Computed values

compound & space group & case & theory & remark & result \\
\hline
a-GaZnO (Ga:Zn = 2:1) & - & O atom (neighbours Ga at 1.84 Å (which has 4 O), Ga at 1.86 Å (4 O), Zn at 1.96 Å (4 O)), sample 5, generated by quenching, no defect introduced, smeared by 1 eV, energy axis anchored to the peak position measured for ZnO & r2SCAN with half a core hole & such values missed their lab check; a learned potential made the glass & O K-edge absorption threshold (taken at a cross-section of 0.25 Mb) 532.94 eV; normalized first moment of the O K-edge XAS spectrum over 528–548 eV 539.23 eV; energy position of peak 1 of 2 in the O K-edge X-ray absorption near-edge structure 537.8 eV; energy of the 2nd of 2 peaks in the O K-edge XANES 547.3 eV \\
ZnSe & F$\bar{4}$3m, #216 & Se vacancy at the Se-core 30° Shockley partial, 1/6⟨112⟩ Burgers vector, ⟨110⟩ line direction, (111) glide plane, lowest-energy core among those tried, defects 16.0 Å apart along the line & DFT-r2SCAN & - & core-centre distance of the minimum-energy site, charge +2 1.9 Å; excess Voronoi volume, in the undecorated dislocation core, of the lowest-energy site for defect charge +2 -0.4 % \\
a single Re adatom on α-cristobalite SiO2(101) with 4.9 single silanols per nm² & - & unreacted with the surface & r2SCAN+rVV10 & this method missed its lab check; rests on an intact structure that is metastable against reacting with the surface & energy required to remove the adatom from the surface to vacuum as a free atom 0.43 eV \\
NH$_2$/NH-bearing β-Si$_3$N$_4$(0001) (6.0 and 6.0 per nm² respectively) after 4.0 exchanges per nm² of NH$_2$ for F & - & one impact of a neutral 50 eV Ar atom, incident along the normal, aimed at a point 0.1 Å from the highest Si atom, on a line that passes 0.54 Å from H 0.8 Å above the top and 0.95 Å from N at the top, slab at 0 K & r2SCAN molecular dynamics & one trajectory, not a mean & maximum recoil energy of any N target atom 11.25 eV; maximum recoil energy of any H target atom 5.88 eV; maximum recoil energy of any F target atom 1.96 eV \\
ZrN(100) + 19.1 Cl/nm² (adsorbed on the bare surface) & - & 0.84 nm^2 surface supercell & r2SCAN+rVV10 & a rebuilt layer, which a real surface needn't reach; from a provisional projection; its electronic state is in doubt; the slab may be too thin & mean Zr–N back-bond ICOHP on the unmodified surface (bonds that stay intact, surface Zr later lifted and bonded to 3 added Cl) -3.43 eV; mean ICOHP per surviving Zr–N back bond on the modified surface (lifted surface Zr bonded to 3 of the added Cl atoms) -4.94 eV \\
thermal ALD of HfSi on Si-terminated HfSi(210) (axes b < c < a) from Hf(CH3)2Cp2, then SiH3Cl & - & doses: 10 Pa for 2 s then 100 Pa for 10 s, with 5 s purges & a mean-field microkinetic model on r2SCAN+rVV10//rev-vdW-DF2 (worse than guessing on published processes) & this model missed its lab check; the model has no sink for the precursor's carbon, so any that stays limits growth; no growth of HfSi, with solid SiC favoured; that may be false, as this functional puts deposition too far uphill & net areal density of Hf atoms added per cycle at 100 °C 0.00 atoms/nm²; net areal density of Si atoms added per cycle at 100 °C 0.00 atoms/nm²; net areal density of Hf atoms added per cycle at 200 °C 0.00 atoms/nm²; net areal density of Si atoms added per cycle at 200 °C 0.00 atoms/nm²; net areal density of Hf atoms added per cycle at 300 °C 0.00 atoms/nm²; net areal density of Si atoms added per cycle at 300 °C 0.00 atoms/nm² \\
sapphire (Al$_2$O$_3$) & - & Ru interstitial (Ru$_{\mathrm{i}}$), charge +1, spin 1/2, about Ci symmetry, nucleus: O with 4 Al at 1.85 to 1.99 Å, 4.69 Å from the atom with the most spin, mean of 2 alike & DD-PBE0 on HSE06 geometries & - & ¹⁷O isotropic hyperfine coupling constant -4.08 MHz; ¹⁷O dipolar hyperfine coupling T (A∥ = a$_{iso}$ + 2T) -0.55 MHz; C$_Q$(¹⁷O) 2.30 MHz; net spin within the atom's Voronoi cell 0.003 electrons \\
clean Mo(110) surface & - & band of the umbrella of CH3 bonded to three Mo (mixed with the antisymmetric deformation of CH3 bonded to three Mo; one mode per cell) at the reacting site after the step OMe* → O* + CH3* (earlier: OMe is adsorbed alone), supercell cross-section 1.1 nm² & DFT-PBEsol & such values missed their lab check in r2SCAN+rVV10; the product may have lower forms & harmonic wavenumber 1260 cm-1 \\
the gas-phase protolysis Ru(C2H5)Cp(CO)2 + PH3 → Ru(PH2)Cp(CO)2 + C2H6 & - & - & transition-state theory with Eckart tunneling on ωB97M-V//ωB97X-D3(BJ) & this method missed its lab check on rates; part of the path wasn't followed, so the barrier may be higher & base-10 logarithm of the limiting high-pressure rate constant k$_∞$ in cm³ molecule⁻¹ s⁻¹ at 100 °C -41.4; base-10 logarithm of the limiting high-pressure rate constant k$_∞$ in cm³ molecule⁻¹ s⁻¹ at 200 °C -35.5; base-10 logarithm of the limiting high-pressure rate constant k$_∞$ in cm³ molecule⁻¹ s⁻¹ at 300 °C -31.6; base-10 logarithm of the limiting high-pressure rate constant k$_∞$ in cm³ molecule⁻¹ s⁻¹ at 400 °C -28.8 \\
BiSbTe$_3$ & P2/m, #10 & H interstitial (H$_{\mathrm{i}}$), chemically ordered alloy & DD-RSH-CAM & - & distance between H and its nearest neighbor Te in the +1 charge state 1.89 Å; distance between H and its nearest neighbor Sb in the -1 charge state 1.74 Å \\
zinc-blende GaSb & F-43m & vanadium (V, which isn't a vacancy) on Ga's site, in its lowest form at each charge & DFT-HSE06 & not checked against measurements & hydrostatic strain-induced shift in formation energy for charge state q = -1 at ΔV/V = -1.5%, with E$_F$ at the valence band maximum 26 meV; hydrostatic strain-induced shift in formation energy for charge state q = -1 at ΔV/V = +1.5%, with E$_F$ at the valence band maximum -27 meV; change in defect formation energy at -2% biaxial strain in the (001) plane, most favorable orientation, charge state -1, Fermi level at the VBM -82 meV; change in defect formation energy at +2% biaxial strain in the (001) plane, most favorable orientation, charge state -1, Fermi level at the VBM -236 meV; strain-induced shift in formation energy for the lowest-energy defect orientation, uniaxial stress along [110], -1% strain, q = -1, E$_F$ = E$_{VBM}$ -67 meV; strain-induced shift in formation energy for the lowest-energy defect orientation, uniaxial stress along [110], +1% strain, q = -1, E$_F$ = E$_{VBM}$ -80 meV \\
otherwise clean Ge(001)-2×1, strained by +1.5% in its plane & - & reaction SiH2Cl* → SiH2* + Cl* (decomposition of an adsorbed fragment; the group's Cl moves to a surface Ge atom that is three or more bonds from its site, and its Si atom bonds to a surface Ge atom that is two bonds from its site) at the two atoms of one dimer (Ge-SiH2Cl and Ge-Cl), 2.64 nm² cell & RPBE//r2SCAN+rVV10 & not checked against measurements; a state with two lone dangling bonds may have a lower, spin-polarized form & ΔE$_{rxn}$ 0.65 eV \\
near-interface oxygen vacancy in a-ZrO$_2$/a-SiO$_2$ & - & interface 2, depth 2.0 Å into a-ZrO$_2$, 3 zirconium neighbors & DFT-HSE06 & one site in one model & total spin magnetic moment (q = +1) 1 μ_B; d$_{min}$(Zr–Zr) across the vacancy, q = +1 3.28 Å; maximum on-site spin moment from Hirshfeld partitioning, on Zr, charge state +1 0.41 μ_B \\
gas-phase reaction CH2CCHCHCHCCH → CH2CCCHCHCCH + H & - & - & r2SCAN-D4//PBE0-D3(BJ) & not checked against measurements & ΔH$_{rxn}$ at 298 K 326.4 kJ/mol \\
zinc-blende InP & F$\bar{4}$3m, #216 & O-P pair (OP–PIn), charge +1, C3v symmetry, local vibrational mode: the 6th highest of 7 found about its light atoms, in a phonon gap & DFT-r2SCAN & further local modes may be missing & fraction of the mode's kinetic energy localized on the defect's P atom 0.50; highest proportion of the mode's vibrational kinetic energy localised on any one of the 3 P neighbours 2.27 Å from the P of the defect 0.08; proportion of the mode's vibrational kinetic energy localised on one P neighbour 2.27 Å from the P of the defect (2nd highest of 3 such neighbours) 0.07; 3rd largest fractional contribution to the kinetic energy of the mode among the 3 phosphorus atoms 2.27 Å from the defect's phosphorus atom 0.06; KE(In)/KE(mode) for In at 2.17 Å from defect O (maximum over 3 such atoms) 0.02; fractional contribution to the mode's kinetic energy from the 2nd largest contributor of 3 indium atoms 2.17 Å from the defect's oxygen 0.02 \\
bare anatase TiO2(101) & - & reaction SiH2Cl2 → SiH2Cl* + Cl* (dissociative adsorption), 1.16 nm² cell & r2SCAN+rVV10 & not checked against measurements; other bonds change too & reaction energy relative to the separated reactants -1.41 eV \\